Simulation summary

[r2SCAN meta-GGA] Ag1 Ga1 La2 S5 [Cmc21, No. 36]: ⟨V_Bader⟩(Ag) = 18.6 Å^3, ⟨V_Bader⟩(La) = 20.7 Å^3, ⟨V_Bader⟩(Ga) = 12.1 Å^3, ⟨V_Bader⟩(S) = 25.6 Å^3
[r2SCAN meta-GGA] Au1 La1 Ni1 [C2/m, No. 12]: ⟨V_Bader⟩(La) = 22.0 Å^3, ⟨V_Bader⟩(Ni) = 17.9 Å^3, ⟨V_Bader⟩(Au) = 26.6 Å^3
[r2SCAN meta-GGA] Ga1 Ge4 Pd3 Sr2 [P-4m2, No. 115]: ⟨V_Bader⟩(Sr) = 18.2 Å^3, ⟨V_Bader⟩(Pd) = 21.8 Å^3, ⟨V_Bader⟩(Ga) = 17.9 Å^3, ⟨V_Bader⟩(Ge) = 20.0 Å^3
[r2SCAN meta-GGA] ZnBeO2 [I-42d]: ⟨V_Bader⟩(Zn) = 9.7 Å^3, ⟨V_Bader⟩(Be) = 1.4 Å^3, ⟨V_Bader⟩(O) = 12.4 Å^3
[r2SCAN meta-GGA] C15 PuRh2: ⟨V_Bader⟩(Pu) = 19.0 Å^3, ⟨V_Bader⟩(Rh) = 17.1 Å^3
[r2SCAN meta-GGA] Nb4Ir5Al [P4/mmm]: ⟨V_Bader⟩(Nb) = 12.6 Å^3, ⟨V_Bader⟩(Ir) = 19.8 Å^3, ⟨V_Bader⟩(Al) = 4.2 Å^3
[r²SCAN+U] K4Mn3F12 [I41/amd]: ⟨V_Bader⟩(K) = 19.1 Å^3, ⟨V_Bader⟩(Mn) = 8.1 Å^3, ⟨V_Bader⟩(F) = 15.2 Å^3
[r²SCAN+rVV10] Br1 F2 Gd1 [R-3m, No. 166]: ⟨V_Bader⟩(Gd) = 14.2 Å^3, ⟨V_Bader⟩(Br) = 35.6 Å^3, ⟨V_Bader⟩(F) = 11.1 Å^3
[r²SCAN+rVV10] C5H6N2OSe [P21/c, No. 14]: ⟨V_Bader⟩(C) = 8.4 Å^3, ⟨V_Bader⟩(H) = 4.9 Å^3, ⟨V_Bader⟩(O) = 16.9 Å^3, ⟨V_Bader⟩(N) = 12.9 Å^3, ⟨V_Bader⟩(Se) = 35.3 Å^3
[r2SCAN meta-GGA] Ag1 S2 Sc1 Se1 Sn1 [Cmcm, No. 63]: ⟨V_Bader⟩(Ag) = 21.5 Å^3, ⟨V_Bader⟩(Sc) = 10.3 Å^3, ⟨V_Bader⟩(Sn) = 23.0 Å^3, ⟨V_Bader⟩(Se) = 27.8 Å^3, ⟨V_Bader⟩(S) = 28.5 Å^3
[r²SCAN+U+rVV10] FrVCl3 [P63/mmc]: ⟨V_Bader⟩(Fr) = 40.1 Å^3, ⟨V_Bader⟩(V) = 11.0 Å^3, ⟨V_Bader⟩(Cl) = 29.2 Å^3
[r2SCAN meta-GGA] KLiBe2As2 [P-3m1]: ⟨V_Bader⟩(K) = 21.3 Å^3, ⟨V_Bader⟩(Li) = 3.8 Å^3, ⟨V_Bader⟩(Be) = 3.2 Å^3, ⟨V_Bader⟩(As) = 40.8 Å^3
[r2SCAN meta-GGA] Ca3 S8 Y4 [C2/m, No. 12]: ⟨V_Bader⟩(Ca) = 13.0 Å^3, ⟨V_Bader⟩(Y) = 15.0 Å^3, ⟨V_Bader⟩(S) = 31.1 Å^3
[r2SCAN meta-GGA] C2 Li1 N4 Y1 [Pbcn, No. 60]: ⟨V_Bader⟩(Li) = 3.7 Å^3, ⟨V_Bader⟩(Y) = 12.9 Å^3, ⟨V_Bader⟩(C) = 6.9 Å^3, ⟨V_Bader⟩(N) = 18.6 Å^3
[r2SCAN meta-GGA] Au1 Ru5 Sc6 [Immm, No. 71]: ⟨V_Bader⟩(Sc) = 10.1 Å^3, ⟨V_Bader⟩(Ru) = 22.9 Å^3, ⟨V_Bader⟩(Au) = 25.0 Å^3
[r²SCAN+rVV10] Cl5 Fr4 K1 [Immm, No. 71]: ⟨V_Bader⟩(Fr) = 44.4 Å^3, ⟨V_Bader⟩(K) = 23.6 Å^3, ⟨V_Bader⟩(Cl) = 39.7 Å^3